Calculated properties

With HSE06, we obtain for orthorhombic Sc2Hf2BiAs (#74) (remark: doubtful: it includes the strain energy of another functional's geometry) a formation energy referenced to the P4/nmm phases of ScHfBi and ScHfAs of 48.71 meV/atom.